DFT results

Compound & Symmetry & Case & Functional & Remark & Result \\
\hline
Fe3S8 & R-3 & neutral S-site vacancy (4-fold site), 33-site supercell & PBEsol+DMFT & - & largest paramagnetic-state d-shell local moment at long times 0.686 μ_B; largest instantaneous d-shell moment m_inst 1.718 μ_B \\
delafossite copper indium oxide & - & Be dopant on an In site, 1 of 7 replaced & HSE06 hybrid DFT & doubtful: it includes the strain energy of another functional's geometry & ΔE_sub 0.38 eV \\
MgAg2TiS4 & I-4 & - & HSE06 hybrid DFT & - & calculated lowest direct band-gap energy E_dir 2.827 eV; direction-averaged hole mass mh (harmonic mean) 1.095 m_0 \\
pyrite-type palladium diselenide & - & Ca dopant on a Pd site, 1 of 16 replaced & r2SCAN meta-GGA & - & electronic density of states near the Fermi level (within about 0.4 eV) 0.531 states/eV per atom \\
2H-YCuO2 & P63/mmc & Au substituting for Cu, 1 in 8 & r2SCAN+rVV10 & doubtful: it includes the strain energy of another functional's geometry & ΔE_sub 0.69 eV \\
NbGe & P213 & (001) surface, 7.6 Å film & HSE06 hybrid DFT & - & E_vac − EF 4.08 eV \\
Cd2SnGeAs4 & C2 & - & r2SCAN meta-GGA & - & calculated bandgap 0.00 eV \\
ordered W0.8Mo0.2S2 & R3m & neutral S-site vacancy (site 6 of 10), vs. pure elements, 45 atoms/cell & PET-OMAD-S+D3(BJ) (machine-learned potential) & - & energy of formation 3.41 eV \\
(010) Hf3Ti2In surface & Cmmm & thickness t = 6.6 Å & DFT-LDA & - & E_vac − EF 3.55 eV \\
CaYIr2Ga & Imm2 & - & DFT (PBEsol) & - & Debye temperature ΘD from the average sound velocity 265.8 K \\
InPd4Bi3 & Imm2 & - & DFT (PBEsol) & - & transverse sound velocity vt of the polycrystalline aggregate 1.479 km/s; Debye temperature ΘD from the average sound velocity 179.3 K \\
(11-20) VGaO2 surface & R-3m & thickness t = 4.1 Å & HSE06 hybrid DFT & - & calculated bandgap 0.00 eV \\
ScIn5N6 & P3m1 & neutral In-site vacancy (site 4 of 5), 36-site supercell & MVS & - & calculated largest eigenvalue gap in the neighborhood of the Fermi level 0.280 eV; calculated electronic gap between occupied and empty levels 0.280 eV \\
BaMnPtO6 & P312 & neutral Ba-site vacancy, 54-site supercell & HSE06 hybrid DFT & - & calculated largest eigenvalue gap in the neighborhood of the Fermi level 0.624 eV; calculated electronic gap between occupied and empty levels 0.000 eV; net μ_spin per cell 4 μ_B; maximum atom-resolved spin moment 2.868 μ_B \\
MoSi2-type Ti2Pd & I4/mmm & Re substituting for Ti, 1 in 18 & SG4 & doubtful: it includes the strain energy of another functional's geometry & ΔE_sub 1.04 eV \\
Ir2NiCu2Al5 & Amm2 & Si dopant on an Al site (next to 6 Al, 6 Cu and 2 Ni), 1 of 20 replaced & HSE06 hybrid DFT & doubtful: it includes the strain energy of another functional's geometry & ΔE_sub 1.10 eV \\
Cs2RbMnO4 & Imm2 & - & HSE06 hybrid DFT & - & cell volume per atom 23.2 Å³/atom \\
In2SiS2Se & P-1 & sheet, 1-layer-thick film & r2SCAN+rVV10 & - & ionisation energy 5.30 eV \\
DyCu4Al8 & C2/m & - & HSE06 hybrid DFT & - & electronic density of states near the Fermi level (within about 0.4 eV) 0.207 states/eV per atom; spin polarization near the Fermi level 2.47 %; maximum atom-resolved spin moment 5.083 μ_B \\
tungsten diphosphide (WP2) & C2/m & S dopant on a P site (8-fold site), 1 of 24 replaced & r2SCAN meta-GGA & - & ΔE_sub 0.60 eV \\
MgSnPAs & I2_12_12_1 & - & HSE06 hybrid DFT & - & calculated largest eigenvalue gap in the neighborhood of the Fermi level 1.754 eV; calculated electronic gap between occupied and empty levels 1.754 eV \\
CaMgLa4Zn6 & I4/mmm & - & HSE06 hybrid DFT & - & electronic density of states near the Fermi level (within about 0.4 eV) 0.623 states/eV per atom; largest normal-mode wavenumber at the simulation cell's Brillouin-zone center 185.3 1/cm; energy of mixing ΔE_mix (reference states: CaLa2Zn3 and MgLa2Zn3, both in space group P4/mmm) -4.839 meV per atom \\
TaMoSSe3 & P3m1 & As substituting for S (next to 3 Mo), 1 in 6 & r2SCAN+D3(BJ) & - & electronic density of states near the Fermi level (within about 0.4 eV) 0.442 states/eV per atom \\
NaLi3Au4Br8 & R-3m & - & PBEsol+D3 & doubtful: it relaxed to a cell whose proportions differ from the given one's by over 8% & electron effective mass m* 0.36 m_0 \\